## substrate-free ZrO2 film with a thickness of 8 cation layers, cut parallel to the (011) plane of the polar Pca21 crystal, c-axis polarization, NH-for-O substitution on both sides of the slab (1 per side, cell area 38 Å²)
HSE06 on r2SCAN+rVV10 geometries results
remark: not checked against measurements; it may have no barrier to the lower form; sensitive to the arrangement of H; only metastable
E_vac at the face with positive polarisation charge referenced to E_vac at the face with negative polarisation charge: -1.17 eV